formula; space group; theory; formation energy [eV per atom]
Ca3Rh2Bi3; Cmcm; DFT-r2SCAN; -0.71